Computed values

Calculations on Zn$_2$MnN$_3$ (Cmc2$_1$) with hybrid DFT (HSE06) yield a computed electronic band gap of 1.48 eV.
Calculations on Ca$_2$Ni$_{12}$Cu$_5$ (R-3m) with DFT (r2SCAN) yield a computed electronic band gap of 0.00 eV.
With DFT (r2SCAN), we obtain for U$_3$Rh$_4$Sn$_{13}$ (Pm-3n) a computed electronic band gap of 0.00 eV.
Calculations on Li$_2$U$_3$O$_7$(PO$_4$)$_2$ (I4$_1$/amd) with hybrid DFT (HSE06) yield a computed electronic band gap of 4.46 eV.
With DFT (r2SCAN), we obtain for MgIn$_3$Ga (P-1) a computed electronic band gap of 0.00 eV.
With DFT (r2SCAN), we obtain for CaNiCuSi$_2$ (I-4m2) a computed electronic band gap of 0.00 eV.
Calculations on LiBiCdF6 (P-31c) with hybrid DFT (HSE06) yield a computed electronic band gap of 5.60 eV.
With r2SCAN+rVV10, we obtain for K$_4$La$_3$NpS$_8$ (R-3m) a computed electronic band gap of 1.13 eV.
Calculations on Ba$_2$RhPt$_3$Ge$_4$ (P-4m2) with DFT (r2SCAN) yield a computed electronic band gap of 0.00 eV.
Calculations on Ca6MgZn2 (Immm) with DFT (r2SCAN) yield a computed electronic band gap of 0.00 eV.
With hybrid DFT (HSE06), we obtain for CaAg$_2$PuS$_4$ (I-4m2) a computed electronic band gap of 0.00 eV.
Calculations on PbH$_3$SBr$_3$ (Cm) with hybrid DFT (HSE06) yield a computed electronic band gap of 3.54 eV.